DFT results

1. AlSr₃As₃ (space group #64), 300 K: r2SCAN+rVV10 phonon thermal conductivity in the a direction inside one 100 nm grain 1.2 W/(m K), lattice contribution to the thermal conductivity along b within one grain of size 100 nm 1.2 W/(m K), lattice thermal conductivity κ_L of an individual 100 nm crystallite along the c axis 1.4 W/(m K)
2. ZnSr₂As₂ (space group #72), 600 K: r2SCAN+rVV10 phonon thermal conductivity in the a direction inside one 100 nm grain 0.96 W/(m K), lattice contribution to the thermal conductivity along b within one grain of size 100 nm 0.85 W/(m K), lattice thermal conductivity κ_L of an individual 100 nm crystallite along the c axis 1.1 W/(m K)
3. FeMg₇Si₄O₁₆ (space group #2), 300 K: r2SCAN+U phonon thermal conductivity in the a direction inside one 100 nm grain 7.1 W/(m K), lattice contribution to the thermal conductivity along b within one grain of size 100 nm 6.7 W/(m K), lattice thermal conductivity κ_L of an individual 100 nm crystallite along the c axis 3.3 W/(m K)
4. Zn2FeAl3O8 (space group R-3m), at 300 K: r2SCAN+U phonon thermal conductivity in the a direction inside one 100 nm grain 12 W/(m K), lattice contribution to the thermal conductivity along b within one grain of size 100 nm 12 W/(m K), lattice thermal conductivity κ_L of an individual 100 nm crystallite along the c axis 12 W/(m K)
5. Sn₅O₁₀P₂ (space group #2), 300 K: r²SCAN phonon thermal conductivity in the a direction inside one 100 nm grain 0.60 W/(m K), lattice contribution to the thermal conductivity along b within one grain of size 100 nm 0.67 W/(m K), lattice thermal conductivity κ_L of an individual 100 nm crystallite along the c axis 0.60 W/(m K)
6. indium beta-alumina (Al₁₁InO₁₇), 300 K: r²SCAN phonon thermal conductivity in the a direction inside one 100 nm grain 6.8 W/(m K), lattice contribution to the thermal conductivity along b within one grain of size 100 nm 6.8 W/(m K), lattice thermal conductivity κ_L of an individual 100 nm crystallite along the c axis 2.9 W/(m K)
7. Mg₂Na₂AsP (space group #99), 300 K: r²SCAN phonon thermal conductivity in the a direction inside one 100 nm grain 1.8 W/(m K), lattice contribution to the thermal conductivity along b within one grain of size 100 nm 1.8 W/(m K), lattice thermal conductivity κ_L of an individual 100 nm crystallite along the c axis 0.92 W/(m K)
8. CuYb₂Ge₄O₁₂ (space group #2), 300 K: r²SCAN phonon thermal conductivity in the a direction inside one 100 nm grain 2.9 W/(m K), lattice contribution to the thermal conductivity along b within one grain of size 100 nm 3.1 W/(m K), lattice thermal conductivity κ_L of an individual 100 nm crystallite along the c axis 2.9 W/(m K)
9. X1-thulium oxyorthosilicate, 600 K: r²SCAN phonon thermal conductivity in the a direction inside one 100 nm grain 1.4 W/(m K), lattice contribution to the thermal conductivity along b within one grain of size 100 nm 2.1 W/(m K), lattice thermal conductivity κ_L of an individual 100 nm crystallite along the c axis 2.0 W/(m K)
10. RbVS₂O₈ (space group #148), 600 K: r2SCAN+U phonon thermal conductivity in the a direction inside one 100 nm grain 1.6 W/(m K), lattice contribution to the thermal conductivity along b within one grain of size 100 nm 1.6 W/(m K), lattice thermal conductivity κ_L of an individual 100 nm crystallite along the c axis 0.66 W/(m K)
11. CoCs₂S₂ (space group #72), 300 K: r2SCAN+rVV10 phonon thermal conductivity in the a direction inside one 100 nm grain 0.77 W/(m K), lattice contribution to the thermal conductivity along b within one grain of size 100 nm 0.44 W/(m K), lattice thermal conductivity κ_L of an individual 100 nm crystallite along the c axis 1.7 W/(m K)
12. CuY₂RbS₄ (space group #63), 300 K: r²SCAN phonon thermal conductivity in the a direction inside one 100 nm grain 3.2 W/(m K), lattice contribution to the thermal conductivity along b within one grain of size 100 nm 1.5 W/(m K), lattice thermal conductivity κ_L of an individual 100 nm crystallite along the c axis 1.7 W/(m K)
13. KAu(IO3)4 (space group P1), at 300 K: r²SCAN phonon thermal conductivity in the a direction inside one 100 nm grain 0.38 W/(m K), lattice contribution to the thermal conductivity along b within one grain of size 100 nm 0.70 W/(m K), lattice thermal conductivity κ_L of an individual 100 nm crystallite along the c axis 0.96 W/(m K)
14. SmPO4 (space group P21/c), at 300 K: r²SCAN phonon thermal conductivity in the a direction inside one 100 nm grain 3.1 W/(m K), lattice contribution to the thermal conductivity along b within one grain of size 100 nm 2.6 W/(m K), lattice thermal conductivity κ_L of an individual 100 nm crystallite along the c axis 2.9 W/(m K)
15. rhodium tribromide (space group #12), 300 K: r2SCAN+rVV10 phonon thermal conductivity in the a direction inside one 100 nm grain 4.8 W/(m K), lattice contribution to the thermal conductivity along b within one grain of size 100 nm 4.6 W/(m K), lattice thermal conductivity κ_L of an individual 100 nm crystallite along the c axis 1.1 W/(m K)
16. Mn2P2S7 (space group C2), at 600 K: r²SCAN phonon thermal conductivity in the a direction inside one 100 nm grain 0.95 W/(m K), lattice contribution to the thermal conductivity along b within one grain of size 100 nm 0.77 W/(m K), lattice thermal conductivity κ_L of an individual 100 nm crystallite along the c axis 0.93 W/(m K)